Calculated properties

baddeleyite-type HfO₂, Nb–O defect pair (Nb_Hf–Oᵢ), charge 0, spin 1/2, about C1 symmetry, nucleus: O with 2 O at 2.03 to 2.28 Å and 3 Hf at 2.11 to 2.35 Å, part of the defect and with the most spin
functional: r2SCAN on HSE06 geometries
remark: this charge is never the stable one
oxygen-17 quadrupole coupling constant (QCC): -8.02 MHz
spin density integrated over the atom's Voronoi cell: 0.567 electrons